Computed values

With HSE06-D3(BJ)//r2SCAN+rVV10, we obtain for the reaction MoO2Cl2 → MoO2Cl* + Cl* on aminated monoclinic HfO2(001), with 3.8 bridging NH2 and 3.8 bridging OH per nm² (1.06 nm² cell) (remark: r2SCAN+rVV10 missed its lab check on barriers; a lower path may exist; the slab has a lower form) an activation barrier (from the adsorbed state) of 0.82 eV and a transition-state energy (relative to the separated reactants) of -1.32 eV. Calculations on the reaction Ru(acac)2(CO)2 → Ru(acac)(CO)2* + acac* (opening one of the surface's Si-Si bonds; Ru(acac)2(CO)2 = bis(acetylacetonato)dicarbonylruthenium) on Si(100)-(2×1), with one H on each dimer atom (2.36 nm² cell) with r2SCAN+rVV10 (remark: this method missed its lab check on barriers; a higher saddle may lie on the way; a lower path may exist; the saddle may be that of another motion) yield an activation barrier (from the adsorbed state) of 1.63 eV, a transition-state energy (relative to the separated reactants) of 1.05 eV and a largest barrier from a minimum on the path itself of 1.73 eV. Calculations on the reaction O-H* + MoO2(acac)2 → O-MoO2(acac)* + Hacac (MoO2(acac)2 = bis(acetylacetonato)dioxomolybdenum) at a full inhibitor layer of (dimethylamino)trimethylsilane (bound by SiMe3(NMe2) + H* → SiC3H9* + C2H7N; 2.7 per nm²), less one molecule per cell, on a-Al₂O₃ (7.2 OH/nm²) (1.11 nm² surface unit cell) with optB88-vdW//r2SCAN+rVV10 (remark: not checked against measurements; crowded by its periodic images; one patch of a glass that a learned potential made; the slab has a lower form) yield an activation barrier (from the adsorbed state) of 0.93 eV. With r2SCAN+rVV10, we obtain for the reaction MoOCl4 → MoOCl4* (with its Mo=O added across a bond of the surface's Si, which opens) on α-cristobalite SiO₂(101) at a coverage of 4.9 Cl nm⁻² (1.63 nm² surface unit cell) (remark: this method missed its lab check on barriers) an activation barrier (from the adsorbed state) of 2.21 eV and a transition-state energy (relative to the separated reactants) of 1.72 eV. With rev-vdW-DF2//r2SCAN+rVV10, we obtain for the reaction C2H5S* → C2H5* + S* at a full inhibitor layer of diethyl disulfide (bound by Et2S2 → 2 C2H5S*; 2.8 per nm²) on TiN(100) (clean surface) (1.78 nm² surface unit cell) (remark: r2SCAN+rVV10 missed its lab check on layers' densities and losses; a lower path may exist) an activation barrier of 1.94 eV. Calculations on the reaction O-H* + Ru(EtCp)(dmpd) → O-Ru(dmpd)* + EtCpH (Ru(EtCp)(dmpd) = (2,4-dimethylpentadienyl)(ethylcyclopentadienyl)ruthenium) on amorphous MoO₃ slab with a surface OH density of 4.1 per nm², modeling the native oxide on molybdenum (1.46 nm² surface unit cell) with optB88-vdW//r2SCAN+rVV10 (remark: r2SCAN+rVV10 missed its lab check on barriers; a spin crossing wasn't calculated; an approximate top, which may be no true saddle; an electron probably moves on adsorption; its electronic state is in doubt; one patch of a glass that a learned potential made; the adsorbed molecule is an ion; the path was followed in a higher electronic state) yield an activation barrier (from the adsorbed state) of 1.40 eV. Calculations on the reaction C3H7O* → C3H7* + O* at a full inhibitor layer of isopropanol (bound by iPrOH → C3H7O* + ½ H2; 3.4 per nm²) on bare Cu(111) slab (1.48 nm² surface unit cell) with optB88-vdW//r2SCAN+rVV10 (remark: r2SCAN+rVV10 missed its lab check on layers' densities and losses) yield an activation barrier of 1.80 eV. Calculations on the reaction Mo(C6H6)2 → C12H11Mo* + H* (by C-H scission, on the surface's metal atoms) on bare cubic TaN(100), distorted (1.54 nm² cell) with RPBE//r2SCAN+rVV10 (remark: r2SCAN+rVV10 missed its lab check on barriers; a lower, reacted state exists; a structure isn't fully relaxed; its electronic state is in doubt; the ideal slab's distortion is peculiar to this cell; the saddle may be that of another motion) yield an activation barrier (from the adsorbed state) of 1.46 eV. With r2SCAN+rVV10, we obtain for the reaction [C5H14NSi]* + Ta(NtBu)(NMe2)3 → NMe2* + [C5H14NSi]Ta(NtBu)(NMe2)2* (Ta(NtBu)(NMe2)3 = (tert-butylimido)tris(dimethylamido)tantalum) at a full inhibitor layer of (dimethylamino)trimethylsilane (bound by SiMe3(NMe2) → SiC5H14N* + ½ H2; 1.9 per nm²) on bare Ru(0001) slab (1.57 nm² surface unit cell) (remark: not checked against measurements; from a constrained structure, not a true saddle) an activation barrier (from the adsorbed state) of 3.16 eV. Calculations on the reaction Ge-H* + MoF6 → Ge-MoF5* + HF on H-terminated Ge(100)-(2×1), one H per surface dimer atom (1.28 nm² surface unit cell) with HSE06-D3(BJ)//r2SCAN+rVV10 (remark: r2SCAN+rVV10 missed its lab check on barriers; an electron probably moves on adsorption; its electronic state is in doubt; the path was followed in a higher electronic state) yield an activation barrier (from the adsorbed state) of 1.47 eV. With optB88-vdW//r2SCAN+rVV10, we obtain for the reaction HfCp2Me2 → C12H15Hf* + H* (by C-H scission; HfCp2Me2 = bis(cyclopentadienyl)dimethylhafnium) on bare Co(0001) slab (0.84 nm² surface unit cell) (remark: r2SCAN+rVV10 missed its lab check on barriers; crowded by its periodic images) an activation barrier (from the adsorbed state) of 0.43 eV and a transition-state energy (relative to the separated reactants) of -0.61 eV. Calculations on the reaction MoCl5 → MoCl4(Cl)* + Cl* (in which the surface's Si-Cl bond parts, with what it took from the surface in brackets) on β-Si₃N₄(0001) surface with 6.0 Cl atoms and 6.0 NH groups per nm² (1.50 nm² surface unit cell) with optB88-vdW//r2SCAN+rVV10 (remark: r2SCAN+rVV10 missed its lab check on barriers) yield an activation barrier (from the adsorbed state) of 1.70 eV and a transition-state energy (relative to the separated reactants) of 1.21 eV. Calculations on the reaction Ge-H* + SiH3Cl → Ge-SiH3* + HCl on Si0.5Ge0.5(100)-(2×1), with one H on each dimer atom (1.22 nm² cell) with rev-vdW-DF2//r2SCAN+rVV10 (remark: r2SCAN+rVV10 missed its lab check on barriers; one random arrangement of the alloy) yield an activation barrier (from the adsorbed state) of 1.56 eV and a transition-state energy (relative to the separated reactants) of 1.29 eV. Calculations on the reaction HfCl4 → HfCl3* + Cl* on bare RuO2(110) (1.18 nm² cell) with r2SCAN+rVV10 (remark: this method missed its lab check on barriers; r2SCAN+rVV10's magnetism here may be an artefact) yield an activation barrier (from the adsorbed state) of 0.14 eV and a transition-state energy (relative to the separated reactants) of -3.16 eV. Calculations on the reaction CHO2* + H2 → HCOOH + H* at a full inhibitor layer of HCOOH (bound by HCOOH → CHO2* + ½ H2; 7.4 per nm²) on bare W(110) slab (1.48 nm² surface unit cell) with RPBE//r2SCAN+rVV10 (remark: r2SCAN+rVV10 missed its lab check on layers' densities and losses; a higher saddle may lie on the way) yield an activation barrier (from the adsorbed state) of 0.95 eV and a transition-state energy (relative to the separated reactants) of 0.98 eV. With rev-vdW-DF2//r2SCAN+rVV10, we obtain for the reaction MoO2Cl2 → MoO2Cl* + Cl* on bare β-Mo2N(001) (1.44 nm² cell) (remark: r2SCAN+rVV10 missed its lab check on barriers; its electronic state is in doubt; r2SCAN+rVV10's magnetism here may be an artefact; the slab has a lower form) an activation barrier (from the adsorbed state) of 0.39 eV and a transition-state energy (relative to the separated reactants) of -4.75 eV.